DFT results

| compound | symmetry | case | theory | calculated band-gap energy [eV] |
|---|---|---|---|---|
| TaNb₂N₃ | Immm, No. 71 | under 2 GPa | r2SCAN+rVV10 | 0.00 |
| ordered Sc₀.₅Ga₀.₅N | P3m1, No. 156 | - | HSE06 | 3.48 |
| GaB₃P₄ | P4̄3m, No. 215 | ordered P4̄3m structure | PW91 | 0.55 |
| RuIr | P6̄m2, No. 187 | - | PBEsol | 0.00 |